DFT results

r²SCAN run on Al2O3–Sb3In interface (remark: a learned potential made the glass) finished: work function of the separated electrode = 4.173 eV, unrelaxed W_sep = 0.479 J/m^2